Computed values

Q: What does DFT-PBE give for the (11-20) surface of La2ScAlO6 (space group R-3) (5.6 Å film)?
A: The electron affinity is 2.04 eV.

Q: What does HSE06@PBE give for a (11-20) slab of CFO3RbSr (about 8 Å thick, with S for the outermost O)?
A: The electron affinity is 1.89 eV.

Q: What does PBEsol+D3(BJ) give for the (100) face of CdO2Zn (space group Pmn2_1) (6.8 Å film)?
A: The electron affinity is 4.73 eV.

Task: estimate the LAK result for a 2D form of AgNO2 (space group Imm2) (2 layers).
Answer: electron affinity 5.32 eV

Task: estimate the DFT-PBE result for the (110) face of chalcopyrite AgGaS2 (space group I-42d) (4.0 Å film).
Answer: electron affinity 3.79 eV

Task: estimate the PBE+D3(BJ) result for a 2D form of Cd2Cl6Zn (space group C2/m) (2 layers).
Answer: electron affinity 4.04 eV

Q: What does DFT-PBE give for the (100) surface of SnGeSiN4 (space group P21/m) (14.2 Å film)?
A: The electron affinity is 4.86 eV.

Q: What does WC give for the (0001) face of ilmenite-type O3TiZn (space group R-3) (4.6 Å film)?
A: The electron affinity is 3.15 eV.

Task: estimate the PBE+D3(BJ) result for a 2D form of S3Se5Sn4 (space group Cm) (1 layer) (remark: doubtful).
Answer: electron affinity 5.33 eV

Q: What does DFT-PBEsol give for the (10-10) face of wurtzite CGe (space group P6_3mc) (11.2 Å film, hydrogen-capped)?
A: The electron affinity is 1.87 eV.

Task: estimate the DFT-HSE06 result for a 2D form of SSeSn (space group C2/m) (1 layer).
Answer: electron affinity 5.02 eV

Q: What does PBE+D3(BJ) give for a 2D form of AsClTi (space group P3m1) (1 layer) (remark: doubtful)?
A: The electron affinity is 4.46 eV.

Q: What does PBE0@PBE give for the (11-20) surface of MgCdSSe (space group P3m1) (10.4 Å film)?
A: The electron affinity is 3.34 eV.

Q: What does HSE06@PBE give for the (110) face of Al2Ga2N3P (space group Fmm2) (9.5 Å film)?
A: The electron affinity is 3.34 eV.

Q: What does PBE+D3(BJ) give for a 2D form of In2SSe (space group R3m) (3 layers) (remark: doubtful)?
A: The electron affinity is 5.05 eV.

Task: estimate the DFT (LDA) result for a sheet of GaSe.
Answer: electron affinity 3.72 eV